First-principles data

* Sc8ZrN9 [I4/mmm]: r2SCAN meta-GGA enthalpy of formation -2.18 eV per atom
* Sc4N3 [R-3m]: r2SCAN meta-GGA enthalpy of formation -1.88 eV per atom
* KSr7Bi3Te3 [R3]: r2SCAN+rVV10 enthalpy of formation -1.45 eV per atom
* YAgBr2Cl2 [Cmmm]: HSEsol enthalpy of formation -1.70 eV per atom
* NiGa2O4 [Imma]: r2SCAN meta-GGA enthalpy of formation -1.85 eV per atom
* Ag2BeSiSe2S2 [P1]: r2SCAN+rVV10 enthalpy of formation -0.56 eV per atom
* Cd3As2O6 [C2/m]: r2SCANh enthalpy of formation -1.19 eV per atom
* V3Ni2Si [Fd-3m]: r2SCAN meta-GGA enthalpy of formation -0.35 eV per atom
* MnNi5Ge3 [P63/mcm]: r2SCAN meta-GGA enthalpy of formation -0.24 eV per atom
* LiCdInO3 [Imm2]: r2SCAN meta-GGA enthalpy of formation -1.69 eV per atom
* NaSr14B5N15 [P4/m]: r2SCAN meta-GGA enthalpy of formation -1.04 eV per atom
* HgAl4 [R-3m]: r2SCAN meta-GGA enthalpy of formation 0.09 eV per atom